First-principles data

According to DFT-r2SCAN, a Zn atom (bonded to 4 O; 3.43 Å from the defect) at an O vacancy (charge 0; the missing O was bonded to 2 In and 1 Zn; nearest metals In at 2.0 Å, In at 2.1 Å, Zn at 2.6 Å, Zn at 2.8 Å and Zn at 3.4 Å) in amorphous indium zinc oxide with an atomic In:Zn ratio of 1:3 (remark: such values missed their lab check; a learned potential made the glass; it may ionize in a larger cell) has a ⁶⁷Zn NMR quadrupolar coupling parameter C_Q of -21.4 MHz and a quadrupole asymmetry parameter η of 0.53.
According to ωB97X-D3(BJ), the vapor-phase ligand metathesis of WH₂Cl₃ with AlH₃ giving WH₃Cl₂ and AlH₂Cl has a newly formed W–H bond distance in product 1 of 1.68 Å, a Mayer's bond order for the new tungsten-hydrogen bond in the first-listed product of 0.91, a W Hirshfeld charge (first product) of 0.41 e, a length of the newly formed Al–Cl bond in the second product of 2.10 Å, a Mayer bond order of the second product's new aluminum–chlorine bond of 1.18 and a Hirshfeld charge at the Al center of the second product of 0.52 e.
According to ωB97X-D3(BJ), the gas-phase ligand-exchange TS for B(CH₂CH₃)₂(CH₃) + Zn(C₂H₅)₂ → B(CH₂CH₃)₃ + Zn(C₂H₅)(CH₃) (S = 0 pathway, step 2 of 2) has a distance between the B and C atoms whose bond is broken in the reaction of 2.17 Å, a B-C Mayer bond order (bond broken by the reaction) of 0.36, a distance between the Zn and C atoms whose bond is broken in the reaction of 2.55 Å, a Zn-C Mayer bond order (bond broken by the reaction) of 0.08, a d(B–C) for the bond formed by the reaction of 1.63 Å and a Mayer bond order for the boron–carbon bond established in the course of the reaction of 1.08.
According to r²SCAN+rVV10, the band of the O-H stretch of hydrogen-bonded OH bonded to two Hf (the lower in wavenumber of 2 such; one mode per cell) at the reacting site after the step O-H* + O-HfCl3* → (O)2HfCl2* + HCl (earlier: HfCl4 binds at O-H and loses Cl as HCl) on amorphous HfO2 with 6.7 OH per nm² (1.2 nm² cell) (remark: such values missed their lab check in r2SCAN+rVV10; one small patch, and a learned potential made the glass; the product may have lower forms; rough for a hydrogen-bonded group) has an anharmonic vibrational frequency in the Morse approximation of 3341 cm-1.
According to r²SCAN on HSE06 geometries, N on O's site next to N on O's site in hexagonal La2O3 in P-3m1 (charge +3, spin 1/2, on the O site with 4 La at a mean 2.39 Å and the O site with 4 La at a mean 2.39 Å, about Ci symmetry, nucleus: O with 6 La at 2.55 to 2.92 Å, 3.29 Å from the atom with the most spin, mean of 4 alike) (remark: in a test radical the isotropic part was over 25% off the all-electron value) has a Fermi contact hyperfine coupling a_iso of ¹⁷O of -2.21 MHz and a ¹⁷O anisotropic hfi parameter (A∥ − a)/2 of -1.63 MHz.
At the PBEsol ΔSCF on HSE06 geometries level, a Si atom (bonded to 1 H at 1.45 Å, 1 O at 1.66 Å and 2 Si at 2.34 to 2.36 Å; bonded to the added H; 0.7 Å into the Si from the interface) at a regular Si-Si bond with added 2 H (charge 0; 1.2 Å into the amorphous SiO2 from the interface) in a stack of SiO₂/Si(001) interface (remark: atoms' shifts narrowly missed their lab check; one small model of the interface; the frozen core made Si's shifts 12% too large in test molecules) shows a BE(Si 2p) − mean BE(Si 2p inside defect-free Si) of 0.82 eV, a silicon 2p chemical shift excluding final-state screening, referred to the average photoemission line inside the Si without the defect of 0.27 eV and a final-state contribution to the Si 2p core-level shift relative to the mean line inside defect-free Si of 0.55 eV.
According to DFT-PBEsol, SnO2 in P42/mnm (rutile-type structure, in tension along [001], other stresses relaxed) (remark: not checked against measurements; in r2SCAN an instability sets in before the peak) has an engineering strain corresponding to the ideal tensile strength of 30 %.
According to r²SCAN molecular dynamics, one impact of a neutral 25 eV Ar atom on β-Si₃N₄(0001) with surface densities of 6.0 nm⁻² for OH and 6.0 nm⁻² for NH (incident along the normal, on a line that passes 1.51 Å from H 1.1 Å above the top and 0.44 Å from H 0.5 Å above the top, slab at 0 K) (remark: one trajectory, not a mean) has a highest recoil energy among the slab's nitrogen atoms of 7.57 eV, a highest recoil energy among the slab's hydrogen atoms of 2.25 eV and a highest recoil energy among the slab's oxygen atoms of 0.90 eV.
According to transition-state theory on rev-vdW-DF2//r²SCAN+rVV10, the reaction BH3(g) → BH2* + H* (dissociative adsorption; BH2 goes to the Ge atom and H to the Sn atom) at neighbouring atoms of two dimers in one row (bare Ge and bare Sn) on clean Ge(001)-(2×1) surface (lateral cell area of 2.56 nm²) (remark: r2SCAN+rVV10 missed its lab check on barriers) has a log10 of the reaction rate per free site in s⁻¹ from the gas at 1 Torr and 300 °C of 4.9, a log10 of the reaction rate per free site in s⁻¹ from the gas at 1 Torr and 400 °C of 4.6, a log10 of the reaction rate per free site in s⁻¹ from the gas at 1 Torr and 500 °C of 4.3, a log10 k (s⁻¹) for barrier crossing from the adsorbed state, 300 °C of 5.9, a log10 k (s⁻¹) for barrier crossing from the adsorbed state, 400 °C of 7.0 and a log10 k (s⁻¹) for barrier crossing from the adsorbed state, 500 °C of 7.9.
At the r²SCAN+rVV10 level, the band of the symmetric N-C stretch of CH2 bonded to C and N (mixed with the C-C stretch of CH3 bonded to C; rock of CH3 bonded to C; the higher in wavenumber of 2 such; one mode per cell) at the reacting site before the step O-SiH2(NEt2)* + H2O → O-SiH2(OH)* + HNEt2 (earlier: SiH2(NEt2)2 binds at O-H and loses NEt2 as HNEt2) on amorphous InGaZnO4 with 6.9 OH per nm² (1.2 nm² cell) (remark: such values missed their lab check in r2SCAN+rVV10; one small patch, and a learned potential made the glass) shows a wave number (harmonic) of 1039 cm-1.
At the RPBE//r²SCAN+rVV10 level, the reaction Ga(C2H5)2* + F* + C2H6(g) → Ga(C2H5)3* + HF(g) at a top Ga atom (originally bonded to 5 F) on GaF₃ in the amorphous phase (A = 1.39 nm² per surface cell) (remark: not checked against measurements; a state may be metastable; one site of one small amorphous model) shows a reaction energy ΔE for taking up the ligand of 1.39 eV.
According to DD-r²SCAN, F on O's site next to interstitial H in HfZrO4 in Pc (on the O site with 1 Hf + 2 Zr neighbours at a mean 2.11 Å, net spin 1 μB at charge -1 and 0 μB at charge -2) (remark: one charge is never the lowest (negative U); one vibration describes it poorly; such barriers missed their lab check, and real ones can be far lower) has a classical barrier to electron trapping by the defect in charge state -1, from configuration-coordinate curves of 0.46 eV.
According to DD-r²SCAN, substitutional zinc adjacent to a cobalt interstitial (Zn_Si–Coᵢ) in Si-I (net magnetization 0 μB (q = +1), 1 μB (q = 0)) (remark: may be a broken-symmetry spin state; the spin is unsure) has a trap level Et − Ev (+/0) of 0.07 eV and a trap depth Ec − Et (+/0) of 1.08 eV.
According to PBEsol ΔSCF on r²SCAN+rVV10 geometries, an I atom (bonded to Ga of the surface) of reacted SiH2I2 (split into SiH2 (on O) and 2 × I (on Ga)) on pristine (010) facet of β-phase Ga₂O₃ (coverage = 0.73/nm2) (remark: its lab check passed, but had no case like this; the surface is metastable, as it has a lower form; other products may be lower) has an I 3d5/2 BE (vs. E_vac of the adsorbate-free surface, one-point calibration to experiment) of 625.14 eV.
At the LAK on r²SCAN geometries level, an O atom (bonded to 1 Ga and 2 Zn at 1.80 to 1.92 Å) in amorphous InGaZnO_x (In/Ga/Zn molar ratio 2/1/3) (quenched structure 7, no defects) (remark: such values missed their lab check; a learned potential made the glass) shows a ¹⁷O NMR quadrupolar coupling parameter C_Q of 4.84 MHz.
At the rev-vdW-DF2 level, the elementary step *SiH₃Cl → *SiH₃ + *Cl on Si-terminated C54-TiSi₂(111) in the presence of 1.7 preadsorbed C₆H₆ per nm² (lateral cell area: 1.82 nm²) (remark: this method missed its lab check on clean surfaces' barriers; only an estimate, as no saddle converged) shows a reverse barrier height, Eb,rev, from products at infinite separation on the surface of 0.44 eV and an ETS − E(gas-phase reactant) of -0.38 eV.
According to RPBE, N diffusion in bulk Ir (remark: the same calculation in r2SCAN missed its lab check) has a migration barrier of interstitial N of 2.01 eV.
At the ωB97X-D3(BJ) level, the reactant-side complex (gas-phase protolysis, Hf(CH₃O)(OH)₃ + H₂O → Hf(OH)₄ + CH₃OH) (2S+1 = 1) shows a d(H–O) for the bond formed by the reaction of 2.19 Å and a Mayer bond order for the hydrogen–oxygen bond established in the course of the reaction of 0.02.
According to DFT-r2SCAN, an In atom (bonded to 5 O; 3.45 Å from the defect) at an O vacancy (charge 0; the missing O was bonded to 3 Ga; nearest metals Ga at 1.5 Å, Ga at 1.6 Å, Ga at 2.3 Å, In at 3.5 Å and Ga at 3.7 Å) in amorphous indium gallium oxide with an atomic In:Ga ratio of 1:5 (remark: not checked against measurements; a learned potential made the glass; with the core hole its sign may differ) has an initial-state chemical shift of the In 1s binding energy from its mean in the defect-free film of -0.18 eV and an initial-state In 1s core-level shift (CLS) from the same atom's binding energy in the pristine structure of 0.04 eV.
According to DFT-r2SCAN, hafnium-doped wurtzite Al₀.₇₅Sc₀.₂₅N (6.25% of the cation sites) with 2.08% compensating cation vacancies ((0001) film, biaxial strain ε = +2%, one Al₃₂Sc₁₂Hf₃N₄₈ quasirandom cell, lowest-lying unconstrained +P to −P path found, 48 f.u.) (remark: not checked against measurements) has an activation barrier for ferroelectric switching of 38.0 meV per formula unit.
At the rev-vdW-DF2 level, the band of the Si-O stretch of O bonded to Hf and Si (mixed with the Hf-O stretch of O bonded to Hf and Si; one mode per cell) at the reacting site before the step Hf-O-H* + SiMe3(NMe2) → Hf-O-SiMe3* + HNMe2 (earlier: HfCl4 binds at O-H and loses Cl as HCl, then H2O replaces the grafted group's Cl with OH, releasing HCl (three times)) on OH-terminated α-cristobalite SiO₂(101) with 4.9 single Si-OH groups per nm² (A_cell = 1.6 nm²) (remark: such values missed their lab check in r2SCAN+rVV10) shows a wave number (harmonic) of 1017 cm-1.
At the DFT-r2SCAN level, interstitial H near the interface of amorphous HfO2 on amorphous Al2O3 (1.0 Å into the amorphous Al2O3 from interface 1, bonded to 1 O at charge +1, bonded to 1 Al + 1 Hf at charge -1, Fermi level at the VBM of amorphous HfO2, against H2 molecules) (remark: one site in one model; not checked against measurements) shows a formation energy for a defect charge of +1 of -2.26 eV and a formation energy for a defect charge of -1 of 3.52 eV.
According to optB88-vdW on rev-vdW-DF2 geometries, an ordered monolayer of the alcohol C18H38O (R-OH → RO* + ½ H2, R = octadecyl) on clean TiN(100) surface (3.2 molecules/nm², 2 per cell) (remark: this kind of calculation missed its lab check; such changes were mostly too negative; noisy by about 0.05 eV) has a work-function modification Δϕ due to the coating of 0.23 eV.
At the r²SCAN+rVV10 level, the etch step *TaF2 + *F → TaF3(g) (the Ta is an adatom, and takes F from the terrace) on Ta(110) with a terrace F coverage of 3.3 nm⁻² (A = 1.23 nm² per surface cell) (remark: not checked against measurements) shows an activation barrier of 1.06 eV and a reverse barrier from an intermediate of 0.22 eV.